{"compound": "interstitial C at the coincidence interface of Al-terminated θ-CuAl2(001) with two sheets of graphene", "system": "most stable site, one solute atom per 1.08 nm², matched at 3:20 surface cells, rotated by 15°, graphene strained by 3.5% and -0.4%", "method": "r²SCAN+rVV10", "remark": "an idealized interface, with no sites tried inside the graphene", "shortest C-Cu distance from the solute [Å]": 1.99, "shortest C-Al distance from the solute [Å]": 2.04, "q_Bader of the C solute [e]": -2.70, "Hirshfeld magnetic moment on the C solute atom [Bohr magnetons]": 0.00, "Voronoi volume V_V of solute C [Å3]": 11.3}
{"compound": "C at the coincidence interface of Cu(111) with Ta-terminated trigonal Ta2N(0001)", "system": "most stable site, one solute atom per 0.72 nm², matched at 13:9 surface cells, rotated by 13.9°, Ta2N strained by -1.2% and -1.2%", "method": "r2SCAN meta-GGA", "remark": "an idealized interface, with no sites tried inside the Ta2N", "shortest C-Cu distance from the solute [Å]": 1.93, "shortest C-Ta distance from the solute [Å]": 2.12, "shortest C-N distance from the solute [Å]": 2.65, "q_Bader of the C solute [e]": -1.44, "Voronoi volume V_V of solute C [Å3]": 9.1}
{"compound": "C at the fcc Cu Σ19(331)[1-10] symmetric tilt grain boundary", "system": "optimal segregation site, A = 1.11 nm² per solute atom", "method": "r2SCAN meta-GGA", "shortest C-Cu distance from the solute [Å]": 2.03, "q_Bader of the C solute [e]": -1.03, "Voronoi volume V_V of solute C [Å3]": 8.0}